First-principles data

* GeH4 over fluorinated rutile SnO2(110) bearing F at 4.7 nm⁻² in terminal and 4.7 nm⁻² in bridging sites, coverage 0.78 per nm², reacted: split into GeH2 (on F) and H2 (unbound), 2 Ge-H bonds opened and 1 H-H bond formed: r²SCAN+rVV10 (remark: not checked against measurements; electrons probably enter the slab's conduction band, so it's sensitive to the cell and method; depends on the slab's thickness; other products may be lower) ΔE_ads, reactive, from the gas phase (exothermic < 0) -0.41 eV
* dicobalt hexacarbonyl tert-butylacetylene adsorbed on bare GaN(10-10), coverage 0.55 per nm², reacted: 1 of its Co on 1 Ga, 2 of its C on 1 N, 3 of its O on 1 Ga, rearranged, and in the adsorbate 1 C-C and 1 Co-C bonds formed: HSE06-D3//r²SCAN+rVV10 (remark: not checked against measurements; other products may be lower) ΔE_ads, reactive, from the gas phase (exothermic < 0) -5.21 eV
* ZnEt2 adsorbed on bare tetragonal SrTiO3(001), TiO2-ended, coverage 0.83 per nm², reacted: split into ZnC2H5 (on O) and C2H5 (on Ti), 1 Zn-C bond opened: ωB97M-V//r²SCAN+rVV10 (remark: not checked against measurements; the real surface's reconstruction is left out; other products may be lower) ΔE_ads, reactive, from the gas phase (exothermic < 0) -1.88 eV
* CF/hydroxylated anatase TiO2(001), terminal OH density 4.7 nm⁻², coverage 0.78 per nm², reacted: split into CO (with O from the surface, unbound) and F (on Ti), 1 C-F bond opened: rev-vdW-DF2//r²SCAN+rVV10 (remark: not checked against measurements; electrons probably enter the slab's conduction band, so it's sensitive to the cell and method; the real surface's reconstruction is left out; other products may be lower) ΔE_ads, reactive, from the gas phase (exothermic < 0) -4.38 eV
* RuO4 on an initially clean (111) surface of CoSi2, topmost layers Si-Co-Si, coverage 0.91 per nm², reacted: split into RuO3 (on Co and Si) and O (on Co and Si), 1 Ru-O bond opened: rev-vdW-DF2 (remark: not checked against measurements; other products may be lower) ΔE_ads, reactive, from the gas phase (exothermic < 0) -7.21 eV
* trifluoroacetylacetone (enol) adsorbed on bare monoclinic HfO2(-111), coverage 0.76 per nm², reacted: split into C5H4O2F3 (on Hf) and H (on O), 1 O-H bond opened: HSE06-D3//r²SCAN+rVV10 (remark: not checked against measurements; other products may be lower) ΔE_ads, reactive, from the gas phase (exothermic < 0) -2.97 eV
* O2 on a free-standing MoSe2 monolayer, coverage 0.66 per nm², reacted: split into O (on Mo) and SeO (with Se from the surface, unbound), 1 O-O bond opened: ωB97M-V//r²SCAN+rVV10 (remark: not checked against measurements; other products may be lower) ΔE_ads, reactive, from the gas phase (exothermic < 0) -0.83 eV
* ZnEt2 adsorbed on bare amorphous Al2O3, coverage 0.90 per nm², reacted: split into ZnC2H5 (on O) and C2H5 (on Al), 1 Zn-C bond opened: HSE06-D3//r²SCAN+rVV10 (remark: not checked against measurements; one small patch, and a learned potential made the glass; other products may be lower) ΔE_ads, reactive, from the gas phase (exothermic < 0) -2.01 eV
* NH2 adsorbed on α-cristobalite SiO2(101) with 4.9 Cl per nm², coverage 0.61 per nm², reacted: its N on 1 Si, Cl came loose from the slab, and in the surface 1 Si-Cl bond opened: rev-vdW-DF2//r²SCAN+rVV10 (remark: not checked against measurements; other products may be lower) ΔE_ads, reactive, from the gas phase (exothermic < 0) -0.94 eV
* SiHCl3 on the bare platinum (111) surface, coverage 0.94 per nm², reacted: split into SiCl3 (on Pt) and H (on Pt), 1 Si-H bond opened: rev-vdW-DF2 (remark: the same calculation in r2SCAN+rVV10 missed its lab check; other products may be lower) ΔE_ads, reactive, from the gas phase (exothermic < 0) -2.06 eV
* atomic N adsorbed on fluorinated rutile GeO2(110), with 5.6 terminal F and 5.6 bridging F per nm², coverage 0.93 per nm², reacted: NF (with F from the surface, on Ge): rev-vdW-DF2//r²SCAN+rVV10 (remark: not checked against measurements; depends on the slab's thickness; other products may be lower) ΔE_ads, reactive, from the gas phase (exothermic < 0) -0.84 eV
* MoOCl4 on an unpassivated Ge(100) wafer surface, p(2×2) with buckled dimers, coverage 0.78 per nm², reacted: split into MoOCl3 (on Ge) and Cl (on Ge), 1 Mo-Cl bond opened: ωB97M-V//r²SCAN+rVV10 (remark: the same calculation in r2SCAN+rVV10 missed its lab check; other products may be lower) ΔE_ads, reactive, from the gas phase (exothermic < 0) -3.01 eV